Hf(HCl)Cp2NCl adsorbed on Hf/N-terminated HfN(100) / optB88-vdW//rev-vdW-DF2 (remark: the same calculation in rev-vdW-DF2 missed its lab check; some starts fell apart, so it may be short-lived) / formation energy (against Hf(s), CH4(g), HCl(g), NH3(g) and H2(g)) 5.46 eV
bare Al(111), etch step CH3Cl(g) → CH3 (on 1 Al) + Cl (on 1 Al) (CH3Cl breaking its C-Cl bond), 1.10 nm² cell / RPBE//r2SCAN+rVV10 (remark: not checked against measurements) / activation barrier (from the adsorbed state) 0.69 eV / transition-state energy (relative to the separated reactants) 0.78 eV / reverse barrier 2.00 eV / overall barrier (largest rise from any state to a later one) 0.78 eV
α-Al2O3 (space group R-3c), complex of substitutional Zr on the Al site and substitutional Mg on the Al site (Zr_Al–Mg_Al), charge -1, spin 1/2, about C1 symmetry, nucleus: Al with 6 O at 1.78 to 2.00 Å, 3.62 Å from the atom with the most spin / HSE06 (remark: the isotropic part lacks core polarization) / principal ²⁷Al hyperfine value (smallest in size) 23.8 MHz / principal ²⁷Al hyperfine value (middle in size) 24.0 MHz / principal ²⁷Al hyperfine value (largest in size) 27.4 MHz
clean Ge(001)-(2×1) surface, band of the Ge-H stretch of GeH bonded to B and two Ge (one mode per cell) at the reacting site after the step BH3(g) → BH2* + H* (at the two atoms of one dimer (bare Ge and bare Ge)), cell area 2.6 nm² / PBEsol (remark: not checked against measurements; other bonds also changed, which the equation doesn't show; the product may have lower forms; rough, from few k-points) / infrared intensity (per cell, summed over both in-plane directions) 100 km/mol